Calculated properties

α-cristobalite SiO2(101) with 4.9 single silanols per nm², band of the Si-O stretch of OH bonded to Ru and Si (mixed with the bend of CH bonded to two C and Ru; one mode per cell) at the reacting site before the step O-Ru(C5H5)* + H2O + H2O → O-Ru(OH)* + CpH + H2O (earlier: RuCp2 binds at O-H and loses Cp as CpH), 1.6 nm² cell
functional: r2SCAN+rVV10
remark: not checked against measurements
infrared band strength per cell for out-of-plane polarisation: 60 km/mol